Simulation summary

Within GGA-PBEsol, a neutral missing S atom (v(S)) (next to 3 In and 1 Sn) in MnSnIn4S8 in R3m (28-atom cell) (remark: not the ground state) is found to have an average nearest-neighbor outward relaxation at the defect site of 0.056 Å and a maximum host-atom displacement of 1.228 Å.

Within r²SCAN, a neutral Mg-on-Ga antisite in MgRuNiGa in F-43m (32-atom cell) is found to have a density of states within about 0.4 eV of the Fermi energy of 0.442 states/eV per atom.

Within GGA-PBEsol, Cd4Zn3S7 in Imm2 is found to have a bulk modulus of 68 GPa.

Within GGA-PBEsol, Mg2Pb4Se5I in P3m1 (far pair) is found to have a calculated highest occupied to lowest unoccupied eigenvalue gap of 0.000 eV.

Hf3TaMn2Au18 in I4mm was studied in PBEsol+DMFT, where its max. long-lived d moment (PM state) equals 3.845 μB and its highest instantaneous on-site magnetic moment of the d electrons equals 3.899 μB.

Within GGA-PBEsol, a (010)-oriented surface of Sr3Au2Ga4 in C2/m (9.0 Å film) is found to have a surface energy σ of 0.93 J/m^2.

Hf6Co4SiGe5 in Cm was studied in r²SCAN, where its mean Si–neighbor distance (9 nearest neighbors) equals 2.583 Å and its mean Ge–neighbor distance (9 nearest neighbors) equals 2.681 Å.

MgHgSn2As4 in I-4 was studied in rMS-RPBEl, where its calculated highest occupied to lowest unoccupied eigenvalue gap equals 0.075 eV.

Within HISS, a (110)-oriented surface of BaScAuS3 in Cmcm (11.3 Å film) is found to have a calculated smallest direct gap of 2.860 eV.

MoRh6Ge in P4/mmm was studied in PET-MAD-S 1.6 (machine-learned potential), where its atomic volume equals 13.9 A^3/atom.

MgHg3SeTe3 in Cm was studied in SCAN, where its calculated band gap equals 0.00 eV.

A P substitutional on S (P(S)) (site 2 of 3) in TiMn2S6 in P-3m1 (1 in 24) was studied in rVV10, where its substitution energy E_sub equals 1.38 eV.

Mg2Pb3S4Se in R-3m was studied in HSE, where its unit-cell edge length a equals 4.010 Å, its lattice constant c equals 50.40 Å, its mass per unit volume equals 6.229 g cm⁻³, its ⟨dNN⟩ equals 2.808 Å and its separation of the closest pair of atoms equals 2.694 Å.

A Zn substitutional on Cu (Zn(Cu)) in Cu2CrGaO4 in C2/m (1 in 8) was studied in r²SCAN, where its unit-cell edge length a equals 5.118 Å, its cell length b equals 2.981 Å, its lattice constant c equals 11.48 Å, its average nearest-neighbor distance at the 2-coordinate dopant site equals 1.958 Å and its per-atom volume change ΔV/V0 equals 0.874 %.

Within SevenNet-0+D3(BJ) (machine-learned potential), BaSrAl4O8 in P1 is found to have an elastic Debye temperature θD of 443.6 K.

PbCdSe2 in R3m was studied in HSE, where its calculated largest energy gap near the Fermi level equals 1.712 eV and its calculated highest occupied to lowest unoccupied eigenvalue gap equals 1.712 eV.

Within r²SCAN+rVV10, the (001) surface of CaCoF4 in I41/a (10.9 Å film) is found to have a surface energy σ of 0.80 J/m^2.

A neutral S vacancy (next to 2 Fe, 1 Rh and 1 S) in FeRhS4 in P21/c (24-atom cell) was studied in r²SCAN, where its average nearest-neighbor outward relaxation at the defect site equals 0.038 Å and its maximum host-atom displacement equals 0.153 Å.

Within r²SCAN+SOC, a neutral Ge vacancy (site 2 of 3) in ScGe3 in Cmcm (32-atom cell, Ge-rich) (remark: doubtful: it includes the strain energy of another functional's geometry) is found to have a formation enthalpy of 1.30 eV.

Within r²SCAN, AuCu2Ag4In2 in Cm is found to have a mean Ag–neighbor distance (12 nearest neighbors) of 2.888 Å and a mean Cu–neighbor distance (12 nearest neighbors) of 2.879 Å.

Within r²SCAN+D3(BJ), ScSiSe3 in R-3 is found to have a calculated smallest direct gap of 1.589 eV.

Co4Ag5Cu3 in P3m1 was studied in LDA, where its density of states within about 0.4 eV of the Fermi energy equals 0.764 states/eV per atom, its spin polarisation of the electronic states near the Fermi level equals -55.75 % and its maximum local spin moment equals 1.742 μB.

Within GGA-PBEsol, a neutral In-on-P antisite in In2GaP2As in P-3m1 (24-atom cell) is found to have a density of states within about 0.4 eV of the Fermi energy of 0.382 states/eV per atom.

Within PBEsol+SOC, a (100)-oriented surface of GdCoSi3 in I4mm (4.0 Å film) is found to have a surface energy σ of 1.63 J/m^2.